Computed values

r²SCAN+rVV10 predicts that iron replacing vanadium (Fe_V) in ilmenite-type CuVO3 [R-3, no. 148] (1 of 8 replaced) has a total magnetization of the cell of 3 μ_B and a maximum local spin moment of 3.810 μ_B. DFT-LDA predicts that Nb substituting for Hf (site 2 of 3) in a sheet of Hf3TiS4Se4 (1 in 9) (remark: doubtful) has a total magnetization of the cell of 0.493 μ_B and a maximum local spin moment of 0.167 μ_B. DFT-LDA gives Sb substituting for Se (site 2 of 2) in Cd2Hg3S3Se2 [Imm2] (1 in 6) (remark: doubtful) a total magnetization of the cell of 0.000 μ_B and a maximum local spin moment of 0.000 μ_B. DFT (PBEsol) gives nitrogen replacing sulfur (NS) (site 3 of 4) in monoclinic Ca2GeS4 [P2_1, no. 4] (1 of 16 replaced) a total magnetization of the cell of 1 μ_B and a maximum local spin moment of 0.472 μ_B. optB86b-vdW gives lead replacing phosphorus (PbP) (3-fold site) in orthorhombic MgP2 [Cmce, no. 64] (1 of 48 replaced) (remark: doubtful: the moment doesn't fit the electron count, so bands are partly filled on this k-mesh) a total magnetization of the cell of 0.568 μ_B and a maximum local spin moment of 0.182 μ_B. r²SCAN+rVV10 predicts that cobalt replacing iron (CoFe) in monoclinic LiMgFeO3 [C2, no. 5] (1 of 8 replaced) has a total magnetization of the cell of 1 μ_B and a maximum local spin moment of 3.995 μ_B. r2SCAN meta-GGA gives nitrogen replacing sulfur (NS) (next to 1 Be and 3 Zn) in rhombohedral BeCdZn2S4 [R3m, no. 160] (1 of 16 replaced) (remark: doubtful: the moment doesn't fit the electron count, so bands are partly filled on this k-mesh) a total magnetization of the cell of 0.554 μ_B and a maximum local spin moment of 0.070 μ_B. HSE06 hybrid DFT predicts that cobalt replacing nickel (CoNi) in cubic YNi4In [F-43m, no. 216] (1 of 16 replaced) (remark: doubtful) has a total magnetization of the cell of 10.15 μ_B.